| Crystal | Symmetry | Case | Theory | Remark | Substitution energy [eV] |
|---|---|---|---|---|---|
| monoclinic TlIn4I5 | C2/m, no. 12 | point defect Cd_In (site 2 of 2), 1/12 substitution | PET-OMat-S (machine-learned potential) | - | 0.85 |
| Cu3SbTe4 | I-42m | Ag substituting for Cu (site 2 of 2), 1 in 12 | DFT (r2SCAN) | - | 0.19 |
| β-Y2Si2O7 | C2/m | Sn substituting for Si, 1 in 6 | PET-OMat-S (machine-learned potential) | - | 4.94 |
| triclinic V2S3 | P-1, no. 2 | point defect Br_S (site 2 of 3), 1/18 substitution | SevenNet-l3i5 (machine-learned potential) | doubtful | 0.50 |
| tetragonal In2Au2Sn3 | I4mm, no. 107 | point defect Ag_In (12-fold site), 1/10 substitution | optB88-vdW | doubtful: it includes the strain energy of another functional's geometry | 0.40 |
| hcp Ni | P6_3/mmc, no. 194 | point defect Sn_Ni, 1/36 substitution | r2SCAN+rVV10 | doubtful: it includes the strain energy of another functional's geometry | 0.06 |
| hexagonal LaRh6Sn4 | P-6m2, no. 187 | point defect Sb_Sn (9-fold site), 1/12 substitution | hybrid DFT (HSE06) | - | -0.55 |
| orthorhombic FeGaGe | Fddd, no. 70 | point defect Al_Ge, 1/12 substitution | MACE-MPA-0 (machine-learned potential) | - | -0.50 |
| tetragonal PbTiO3 | P4mm, no. 99 | point defect Si_Pb, 1/8 substitution | SG4 | - | 0.43 |
| monoclinic La3Ru2Zn9 | C2/m, no. 12 | point defect Sr_La (17-fold site), 1/6 substitution | hybrid DFT (HSE06) | - | 1.03 |
| monoclinic Mg3Cd3S5Te | Cm, no. 8 | point defect As_S (site 3 of 5), 1/15 substitution | DFT (LDA) | doubtful: it includes the strain energy of another functional's geometry | 2.37 |
| scheelite-type BaWO4 | I4_1/a, no. 88 | point defect Na_W, 1/8 substitution | DFT (PBEsol) | - | 13.43 |
| cubic Rb2NbCl6 | Fm-3m, no. 225 | point defect Sb_Nb, 1/4 substitution | hybrid DFT (HSE06) | - | 1.28 |
| CrIr7 | Fm-3m | Ni substituting for Cr, 1 in 4 | DFT (PBEsol) | - | 0.63 |
| rhombohedral HfNb3WC5 | R3m, no. 160 | point defect Zr_W, 1/4 substitution | r2SCAN+SOC | doubtful: it includes the strain energy of another functional's geometry | -2.98 |
| tetragonal SrNi4In2 | I4/mcm, no. 140 | point defect Pb_In, 1/8 substitution | DFT (PBEsol) | - | 0.42 |
| La2Ag4InGa3 | P-4m2 | Sn substituting for In, 1 in 4 | r2SCAN+SOC | doubtful: it includes the strain energy of another functional's geometry | -0.14 |
| rhombohedral MgPd4Sn2 | R-3m, no. 166 | point defect Cu_Pd (5-fold site), 1/16 substitution | r2SCAN+rVV10 | - | 1.00 |
| tetragonal Ti2Ag | I4/mmm, no. 139 | point defect Fe_Ag, 1/9 substitution | hybrid DFT (HSE06) | - | 0.29 |
| 15R-SiC | R3m | W substituting for Si (site 4 of 5), 1 in 35 | DFT (r2SCAN) | - | 4.52 |
| Sr2Au2Bi | P4/mbm | Cu substituting for Au, 1 in 12 | DFT (r2SCAN) | - | 1.19 |
| monoclinic CaGa4O7 | C2/c, no. 15 | point defect Re_Ga (site 2 of 2), 1/8 substitution | DFT (r2SCAN) | - | 4.78 |
| orthorhombic Ba2Mg4In3Ga | C222, no. 21 | point defect Zn_In (4-fold site), 1/9 substitution | DFT (PBEsol) | - | 0.48 |
| tetragonal Ba2IrPt3Ge4 | P-4m2, no. 115 | point defect Cs_Ba, 1/8 substitution | BEEF-vdW | doubtful: it includes the strain energy of another functional's geometry | 2.79 |
| monoclinic InAt3 | C2/m, no. 12 | point defect Hg_In, 1/8 substitution | r2SCAN+D3(BJ) | - | 1.90 |
| orthorhombic Sr2Ag4SbAs3 | C222, no. 21 | point defect P_As (8-fold site), 1/9 substitution | PET-MAD-S 1.6 (machine-learned potential) | - | 0.34 |
| trigonal Sc2GeSb2Te7 | P-3m1, no. 164 | point defect Bi_Te (next to 3 Sc), 1/21 substitution | PET-OMat-S (machine-learned potential) | doubtful: it includes the strain energy of another functional's geometry | 1.97 |
| Y4CNSe2 | P2/m | S substituting for N, 1 in 4 | r2SCAN+SOC | doubtful: it includes the strain energy of another functional's geometry | -0.83 |
| tetragonal AuAg2GeSe4 | I-4, no. 82 | point defect Cd_Ag (site 2 of 2), 1/8 substitution | hybrid DFT (HSE06) | - | -1.47 |
| cubic Zr6In2N | Fm-3m, no. 225 | point defect O_N, 1/4 substitution | MACE-MPA-0 (machine-learned potential) | - | -1.64 |
| ST12 Ge | - | point defect Br_Ge (site 1 of 2), 1/48 substitution | DFT (PBEsol) | - | 0.92 |
| tetragonal Ti2Ni2Ag | P4/mbm, no. 127 | point defect Nb_Ti, 1/12 substitution | GAM | - | 0.62 |